First-principles data

A Ge dopant on a N site (4-fold site) in TaLaN2O (space group P2_1/m) (1 out of 12) was studied in r²SCAN+D3(BJ), where its substitution energy equals 4.31 eV.